formula	symmetry	case	theory	remark	result
AsCl4La4P	C2/m, monoclinic	-	r²SCAN+D3(BJ)	-	D(E) averaged from about 0.2 eV below to about 0.2 eV above EF 0.343 states/eV per atom
Cu2FePd	P4mm, tetragonal	ε_[100] = +2%, uniaxial	GGA-PBEsol	-	D(E) averaged from about 0.2 eV below to about 0.2 eV above EF 0.612 states/eV per atom; average electron speed at the Fermi level 4.189 10⁵ m/s; spin polarisation in the vicinity of the Fermi level -44.11 %; largest atomic spin magnetic moment 2.773 μB; total energy per atom referenced to zero strain 2.315 meV atom⁻¹; uniaxial stress σ (positive in tension) 2.684 GPa
BrCl5Cs2Ga2	P1, triclinic	+2% isotropic strain within the (001) plane	GGA-PBEsol	-	distance from cesium to the furthest atom in its first coordination sphere 3.950 Å; out-of-plane strain ε⊥ for the (001) orientation -0.666 %
K2MgNa2P4Zn3	Fmm2, orthorhombic	-	MACE-MPA-0 (machine-learned potential)	without LO-TO splitting	top zone-centre optical mode 313 cm-1